Simulation summary

| Crystal | Space group | Case | Method | Remark | Result |
|---|---|---|---|---|---|
| Zr4Al2CN | P-3m1, no. 164 | -4.5% uniaxial deformation along [11-20] | r2SCAN | - | mean density of states in a window of roughly ±0.2 eV centred on EF 0.355 states/eV per atom |
| ordered Cs0.5Li1.5S | P-3m1, no. 164 | - | r2SCAN | - | directionally averaged hole effective mass (harmonic mean) 2.530 m0 |
| iron monoaluminide | Pm-3m, no. 221 | - | SevenNet-0 (machine-learned potential) | - | longitudinal wave velocity of the polycrystalline aggregate 7.316 km/s; speed of sound (shear waves, polycrystal) 3.951 km/s; elastic-constant Debye temperature TD 576.3 K |
| ordered YSc0.5Ga0.5N2 | R-3m, no. 166 | - | PBEsol | - | electron band mass 0.30 m0 |
| InAu7O4 | C2/m | - | PBE | - | lattice parameter a 7.095 Å; b 6.611 Å; length of lattice vector c 9.963 Å; density 11.19 g/cm3; avg. NN distance rNN 2.093 Å; conventional-cell β 98.46 deg |
| ordered Ge0.75Si0.25 | R-3m, no. 166 | (0001)-plane biaxial strain: +3% | Tersoff (force field) | - | cell volume per atom 23.0 Å³/atom |
| zinc aluminate spinel | - | - | LDA | - | calculated minimum direct band gap 4.205 eV |
| YLaAl2Si2 | Imm2 | - | r2SCAN | doubtful | mean density of states in a window of roughly ±0.2 eV centred on EF 0.138 states/eV per atom |
| ordered Ga0.5Al0.5P | P3m1, no. 156 | -3% uniaxial deformation along [11-20] | PBE+D3(BJ) | - | cell volume per atom 19.9 Å³/atom |
| Cr4GaInC2 | P-6m2 | - | PET-OMat-S (machine-learned potential) | - | cell volume per atom 12.0 Å³/atom |
| WGe | P-6m2, no. 187 | - | RPBE | - | cell volume per atom 16.4 Å³/atom |
| LaLuIn2O6 | R32 | on the lattice of LaBiIn2O6 | PBE | - | calculated VBM–CBM gap 2.55 eV |